Computed values

r²SCAN run on Ta (elemental tantalum) in Im3̄m, calcium on the tantalum sublattice at the γus configuration for (110) slip by 1/2[11̄1] (remark: not checked against measurements) finished: segregation energy (on the site nearest the fault plane, negative if bound) = -0.603 eV, change in the fault energy per 1% of sites (estimated for a dilute random solution) = -23.4 mJ/m²